| Crystal | Case | Method | Remark | Core-level F 1s binding-energy shift (relative to F bonded to N in gaseous NF3) [eV] |
|---|---|---|---|---|
| hydroxylated monoclinic HfO2(001), with 7.6 bridging OH per nm² | F atom (bonded to Hf of the surface; F-surface Hf 1.97 Å) of reacted NF3 (split into NO (with O from the slab, on O) and 3 × F (on Hf)), coverage 0.95 per nm² | PBEsol ΔSCF on r2SCAN+rVV10 geometries | not checked against measurements; other products may be lower | -6.12 |